monoclinic RhAt3 in C2/m, no. 12
functional: r²SCAN+rVV10 shifted to the HSE06 gap
zero-frequency electronic refractive index: 3.30
optical dielectric constant: 10.9
n(589 nm): 4.22
birefringence in the long-wavelength limit: 0.214
optical birefringence at 589 nm: 0.769
optical absorption edge at 1 μm⁻¹ (direct transitions only): 1.49 eV

monoclinic Sr4AsCl5 in C2/m, no. 12
functional: r²SCAN+rVV10 shifted to the HSE06 gap
zero-frequency electronic refractive index: 1.91
optical dielectric constant: 3.65
n(589 nm): 2.01
birefringence in the long-wavelength limit: 0.029
optical birefringence at 589 nm: 0.051
Abbe number: 11

monoclinic Li5SbO4 in P21/m, no. 11
functional: r²SCAN shifted to the HSE06 gap
zero-frequency electronic refractive index: 1.86
optical dielectric constant: 3.46
n(589 nm): 1.92
birefringence in the long-wavelength limit: 0.092
optical birefringence at 589 nm: 0.112
Abbe number: 21

perovskite strontium tantalum oxynitride in I4/mcm, no. 140
functional: r²SCAN shifted to the HSE06 gap
zero-frequency electronic refractive index: 2.52
optical dielectric constant: 6.33
n(589 nm): 2.83
birefringence in the long-wavelength limit: 0.670
optical birefringence at 589 nm: 0.934
optical absorption edge at 1 μm⁻¹ (direct transitions only): 2.20 eV

monoclinic Na3TcBr7 in Cm, no. 8
functional: r²SCAN+rVV10 shifted to the HSE06 gap
zero-frequency electronic refractive index: 2.05
optical dielectric constant: 4.21
n(589 nm): 2.29
birefringence in the long-wavelength limit: 0.067
optical birefringence at 589 nm: 0.236
optical absorption edge at 1 μm⁻¹ (direct transitions only): 2.36 eV

triclinic K4PdAs2S8 in P-1, no. 2
functional: r²SCAN+rVV10 shifted to the HSE06 gap
zero-frequency electronic refractive index: 2.14
optical dielectric constant: 4.58
n(589 nm): 2.25
birefringence in the long-wavelength limit: 0.210
optical birefringence at 589 nm: 0.260
optical absorption edge at 1 μm⁻¹ (direct transitions only): 2.96 eV

Li2Cr2TiS6 in C2/m
functional: r²SCAN shifted to the HSE06 gap
zero-frequency electronic refractive index: 2.96
optical dielectric constant: 8.75
n(589 nm): 3.92
birefringence in the long-wavelength limit: 0.539
optical birefringence at 589 nm: 1.660
optical absorption edge at 1 μm⁻¹ (direct transitions only): 1.85 eV

CeSe2Br2 in C2/m
functional: r²SCAN+rVV10 shifted to the HSE06 gap
zero-frequency electronic refractive index: 2.48
optical dielectric constant: 6.15
n(589 nm): 2.76
birefringence in the long-wavelength limit: 0.181
optical birefringence at 589 nm: 0.155
optical absorption edge at 1 μm⁻¹ (direct transitions only): 1.57 eV